Simulation summary

Q: What does B2GP-PLYP-D3(BJ)//ωB97X-D3(BJ) give for F⁺ fragment ion production via e⁻ + PtOF2 → PtOF + F⁺ + 2e⁻ in the gas phase (remark: not checked against measurements; a ground state's spin is unsure)?
A: The thermochemical reaction threshold ΔE(0 K) is 19.94 eV.

Q: What does r2SCAN+rVV10//rev-vdW-DF2 give for solid Rh(C13H19)(cod) (C13H19 has SMILES C=C(C)[CH-]C1=CCC2CC1C2(C)C) (molecular crystal, space group P21, 4 formula units per primitive cell, hypothetical packing copied from the Ir analogue) (remark: the same calculation in rev-vdW-DF2 missed its lab check on differences between like compounds)?
A: The ΔE_sub (static, no vibrations) is 125.8 kJ mol⁻¹ and the estimated sublimation enthalpy ΔH_sub at 298 K (static ΔE_sub − 2RT) is 120.9 kJ mol⁻¹.

Q: What does r2SCAN-D4//ωB97X-D3(BJ) give for the gas-phase EI fragmentation MoCl3Br2 + e⁻ → [MoCl3Br]⁺ + Br + 2e⁻ (remark: not checked against measurements)?
A: The thermochemical reaction threshold ΔE(0 K) is 9.97 eV.

Q: What does r2SCAN+rVV10 give for isolated Li atom on suspended pristine graphene (where it lands) (remark: the spin state depends on the k-mesh)?
A: The m_Hirshfeld(Li) is 0.00 μ_B and the total spin moment M_tot is 0 μ_B.